With rev-vdW-DF2, we obtain for Sc(Me-amd)Cp2 adsorbed on Al/Sc-terminated Al3Sc(111) precovered with 2.0 Me-amd per nm² (2.03 nm² cell, Me-amd: N,N'-dimethylacetamidinate) (remark: this method missed its lab check on clean surfaces) an adsorption energy (negative if bound) of -0.84 eV.
Calculations on HBr adsorbate on chlorinated α-Al2O3(0001) with σ(terminal Cl) = 5.1 nm⁻² and σ(bridging OH) = 5.1 nm⁻² (coverage 0.73 per nm², intact) with r²SCAN+rVV10 (remark: not checked against measurements) yield an adsorption energy (negative if bound) of -0.15 eV.
Calculations on aniline adsorbed on graphite(0001) (coverage 0.77 per nm², intact) with RPBE-D3//r²SCAN+rVV10 yield an adsorption energy (negative if bound) of -0.55 eV.
Calculations on adsorbed N on the Cl-saturated Ge(111) surface, one Cl per surface Ge atom (coverage 0.80 per nm²) with RPBE-D3//r²SCAN+rVV10 (remark: not checked against measurements; a bond of the surface opens) yield an adsorption energy (negative if bound) of -2.80 eV and an adsorption energy (against half a free N2 molecule) of 2.25 eV.
With rev-vdW-DF2//r²SCAN+rVV10, we obtain for RuCp2 adsorbed on bare monoclinic ZrO2(001) (coverage 0.93 per nm², intact) (remark: not checked against measurements; the surface is metastable, as it has a lower form; a bond of the surface opens) an adsorption energy (negative if bound) of -0.94 eV.
Calculations on Rh(acac)3 adsorbed on Rh(211) precovered with 11.2 B per nm² (1.78 nm² cell, acac: acetylacetonate) with RPBE//rev-vdW-DF2 (remark: the same calculation in rev-vdW-DF2 missed its lab check on clean surfaces; the surface itself rearranges) yield an adsorption energy (negative if bound) of 0.70 eV.
Calculations on acetic acid adsorbed on AlN(0001), with three F for every four top Al atoms (coverage 1.00 per nm², intact) with r²SCAN+rVV10 (remark: not checked against measurements; the slab has an unscreened polarization field; a bond of the surface opens) yield an adsorption energy (negative if bound) of -3.15 eV.
Calculations on aniline adsorbed on fluorinated rutile GeO2(110), with 5.6 terminal F and 5.6 bridging F per nm² (coverage 0.93 per nm², intact) with RPBE-D3//r²SCAN+rVV10 (remark: not checked against measurements; the gap nearly closes, so it's sensitive to the cell and method; depends on the slab's thickness) yield an adsorption energy (negative if bound) of -1.07 eV.
Calculations on Co(acac)2 adsorbed on Co/Si-terminated CoSi(100) precovered with 6.4 Cl per nm² (1.56 nm² cell, acac: acetylacetonate) with rev-vdW-DF2 (remark: this method missed its lab check on clean surfaces) yield an adsorption energy (negative if bound) of -1.33 eV.
Calculations on SiHCl3 on Si-precovered (11.8 nm⁻²), Si-terminated TaSi2(10-12) (1.53 nm² cell) with rev-vdW-DF2 (remark: this method missed its lab check on clean surfaces) yield an adsorption energy (negative if bound) of -0.49 eV.
Calculations on SiMe3Cl adsorbed on fluorinated wurtzite ZnO(0001), with 5.6 bridging F per nm² (coverage 0.92 per nm², intact) with r²SCAN+rVV10 (remark: not checked against measurements; the slab has an unscreened polarization field; at best metastable, as a reacted form is lower in r2SCAN+rVV10; a bond of the surface opens) yield an adsorption energy (negative if bound) of -1.02 eV.
With vdW-DF2, we obtain for CoCp2 adsorbed on bare Mo(110) (coverage 0.89 per nm², intact) (remark: the same calculation in r2SCAN+rVV10 missed its lab check; partly dissociated, with a bond stretched by over 18%) an adsorption energy (negative if bound) of -2.53 eV.
With RPBE//rev-vdW-DF2, we obtain for N2 on the (111) surface of iridium precovered with 2.9 PF3 species per nm² (1.03 nm² cell) (remark: the same calculation in rev-vdW-DF2 missed its lab check on clean surfaces) an adsorption energy (negative if bound) of -0.14 eV and a change in adsorption energy from the clean surface (positive if weaker) of 0.03 eV.
Calculations on aniline adsorbed on GaAs(100)-(2×2), ending in As-S pairs (coverage 0.78 per nm², intact) with ωB97M-V//r²SCAN+rVV10 (remark: not checked against measurements) yield an adsorption energy (negative if bound) of -0.75 eV.
With RPBE-D3//r²SCAN+rVV10, we obtain for EtSH adsorbed on α-cristobalite SiO2(101) with 4.9 Cl per nm² (coverage 0.61 per nm², intact) (remark: not checked against measurements) an adsorption energy (negative if bound) of -0.28 eV.
Calculations on C2H4 adsorbed on bare θ-TaN(0001), ending in Ta (coverage 1.12 per nm², intact) with r²SCAN+rVV10 (remark: this method missed its lab check; the surface is metastable, as it has a lower form) yield an adsorption energy (negative if bound) of -2.92 eV.
Calculations on Ru(CH2CHCHCH2)(CO)3 on H-precovered Ru(0001) (10.1 H/nm²) (1.59 nm² cell) with r²SCAN+rVV10//rev-vdW-DF2 (remark: the same calculation in rev-vdW-DF2 missed its lab check on clean surfaces; a ligand is bound by another atom than usual; the search may have missed a lower arrangement of the layer) yield an adsorption energy (negative if bound) of -4.04 eV and a change in adsorption energy from the clean surface (positive if weaker) of 0.84 eV.
With rev-vdW-DF2, we obtain for atomic I on IrSi(011), Si termination, axis convention b < a < c, precovered by 7.6 Si per nm² (1.57 nm² cell) (remark: this method missed its lab check on clean surfaces; the surface itself rearranges) an adsorption energy (negative if bound) of -2.56 eV and a change in adsorption energy from the clean surface (positive if weaker) of -0.01 eV.
With rev-vdW-DF2//r²SCAN+rVV10, we obtain for SiMe2Cl2 adsorbed on Si(111), with one H on each top Si atom (coverage 0.87 per nm², intact) (remark: not checked against measurements) an adsorption energy (negative if bound) of -0.29 eV.
With optB88-vdW//rev-vdW-DF2, we obtain for SiH3CH3 on CoSi2(111), Si-terminated, precovered with acac (3.4 nm⁻²) (1.49 nm² cell, acac: acetylacetonate) (remark: the same calculation in rev-vdW-DF2 missed its lab check on clean surfaces; the surface itself rearranges; the layer has a lower arrangement that the search missed) an adsorption energy (negative if bound) of 0.26 eV.
Calculations on adsorbed SiCl4 on iPr-dad-precovered (0.6 nm⁻²) Ni/Si-terminated NiSi(111) (1.54 nm² cell, iPr-dad: 1,4-diisopropyl-1,4-diazabutadiene) with r²SCAN+rVV10//rev-vdW-DF2 (remark: the same calculation in rev-vdW-DF2 missed its lab check on clean surfaces) yield an adsorption energy (negative if bound) of -0.52 eV.
With rev-vdW-DF2, we obtain for Al(hfac)(CH3)2 adsorbed on Al/Cu-terminated η2-CuAl(001) (axes b < c < a) (hfac: hexafluoroacetylacetonate) (remark: this method missed its lab check) an adsorption energy (negative if bound) of -2.78 eV and a formation energy (against Al(s), CH4(g), H2O(g), HF(g) and H2(g)) of 6.38 eV.
With r²SCAN+rVV10, we obtain for MgCp2 adsorbed on fluorinated bixbyite Y2O3(111), with 3.1 bridging F per nm² (coverage 0.52 per nm², intact) (remark: not checked against measurements; partly dissociated, with a bond stretched by over 18%) an adsorption energy (negative if bound) of -2.05 eV.
With RPBE-D3//r²SCAN+rVV10, we obtain for EtSH adsorbed on β-Si3N4(0001) with 6.0 Cl and 6.0 NH per nm² (coverage 0.67 per nm², intact) (remark: not checked against measurements) an adsorption energy (negative if bound) of -0.28 eV.
With RPBE, we obtain for the O2 adsorption complex on clean Ni(100) (coverage 1.04 per nm², intact) (remark: the same calculation in r2SCAN+rVV10 missed its lab check; at best metastable, as a reacted form is lower in r2SCAN+rVV10) an adsorption energy (negative if bound) of -0.41 eV.
Calculations on the ZrCl4 adsorption complex on clean Au(111) (coverage 0.86 per nm², intact) with rev-vdW-DF2 (remark: the same calculation in r2SCAN+rVV10 missed its lab check; the real surface's reconstruction is left out) yield an adsorption energy (negative if bound) of -0.46 eV.
Calculations on adsorbed CO2 on the silicon-terminated (110) surface of Mo3Si already bearing 3.0 CO per square nanometer (1.35 nm² cell) with RPBE//rev-vdW-DF2 (remark: the same calculation in rev-vdW-DF2 missed its lab check on clean surfaces) yield an adsorption energy (negative if bound) of 0.35 eV and a change in adsorption energy from the clean surface (positive if weaker) of -0.07 eV.
Calculations on CH4 adsorbed on the CH3-precovered (7.9 nm⁻²), Al/Rh-terminated RhAl(110) surface (1.01 nm² cell) with r²SCAN+rVV10//rev-vdW-DF2 (remark: the same calculation in rev-vdW-DF2 missed its lab check on clean surfaces) yield an adsorption energy (negative if bound) of -0.13 eV and a change in adsorption energy from the clean surface (positive if weaker) of 0.01 eV.
Calculations on SiCl3CH3 adsorbed on the Co (0001) facet with rev-vdW-DF2 (remark: this method missed its lab check) yield an adsorption energy (negative if bound) of -0.47 eV and a formation energy (against CH4(g), SiH4(g), HCl(g) and H2(g)) of -2.85 eV.
With r²SCAN+rVV10//rev-vdW-DF2, we obtain for Rh(CH2CHCH2)(CO)2 adsorbed on silicon-terminated RhSi(011) with the MnP structure (lattice axes b < a < c) and a precoverage of 7.6 I per nm² (1.58 nm² cell) (remark: the same calculation in rev-vdW-DF2 missed its lab check on clean surfaces; an adsorbed state may be short-lived) an adsorption energy (negative if bound) of -0.71 eV.
Calculations on Ti(CH3)Cl3 adsorbed on C-precovered (10.7 nm⁻²) Al-terminated Al3Ti(110) (1.4 nm² cell) with rev-vdW-DF2 (remark: this method missed its lab check on clean surfaces; the surface itself rearranges; the layer rearranges into a lower form than its reference; an adsorbed state may be short-lived; it may split as it lands; may include a further rebuilding of the surface) yield an adsorption energy (negative if bound) of -3.94 eV and a change in adsorption energy from the clean surface (positive if weaker) of -1.70 eV.
With rev-vdW-DF2, we obtain for the Mo(C6H6)2 adsorption complex on clean W(110) (coverage 0.88 per nm², intact) (remark: the same calculation in r2SCAN+rVV10 missed its lab check; partly dissociated, with a bond stretched by over 18%) an adsorption energy (negative if bound) of -4.02 eV.